With DFT-PBEsol, we obtain for Na2ZnGeTe4 (space group I-4, #82) (on the lattice of Na2ZnSnTe4) (remark: doubtful: it relaxed to a cell whose proportions differ from the given one's by over 8%) a mean electron effective mass of 1.37 m_e.

Calculations on BaAgAlF6 (space group P312) with HSEsol yield a mean electron effective mass of 0.60 m_e.

With rVV10, we obtain for C10H9BrClNO2 (space group P21) a mean electron effective mass of 4.25 m_e.

With mBEEF, we obtain for Cs6OSe2 (space group P-3m1) a mean electron effective mass of 0.44 m_e.

Calculations on La3TiO4Cl5 (space group Pnma, #62) with DFT-PBEsol yield a mean electron effective mass of 2.19 m_e.

Calculations on Cs2SiF6 (space group Fm-3m) with DFT-PBEsol yield a mean electron effective mass of 0.50 m_e.

With DFT (LDA), we obtain for C5H9I4Hg2NO2 (space group P1, #1) a mean electron effective mass of 0.78 m_e.

With DFT-r2SCAN, we obtain for YLiO2 (space group P63/mmc) a mean electron effective mass of 0.53 m_e.

With r2SCAN+D3(BJ), we obtain for Bi3InTe6 (space group R3m, #160) (remark: doubtful: the gap is so narrow that the bands may be inverted) a mean electron effective mass of 0.18 m_e.

With optB86b-vdW, we obtain for SrZrTi2O7 (space group C2) a mean electron effective mass of 1.93 m_e.

Calculations on C10H8Cl2F2N2Pt (space group P-1, #2) (at 1.5 GPa) with HSE06+D3(BJ) yield a mean electron effective mass of 2.34 m_e.

With rev-vdW-DF2, we obtain for SiH8 (space group I-4m2, #119) (remark: doubtful) a mean electron effective mass of 1.11 m_e.

With rVV10, we obtain for C3H9In (space group P42/n) a mean electron effective mass of 1.38 m_e.

With DFT-r2SCAN, we obtain for ScB4As5 (space group I-4, #82) (remark: doubtful) a mean electron effective mass of 0.64 m_e.

With DFT-PBEsol, we obtain for iron trigallide (space group P4_2/mnm, #136) (-0.75% uniaxial strain along [100]) a mean electron effective mass of 0.87 m_e.

With DFT-r2SCAN, we obtain for Ga4Al3P6As (space group R3m, #160) (+1% biaxial strain in the (10-10) plane, other dimensions held) (remark: doubtful) a mean electron effective mass of 0.38 m_e.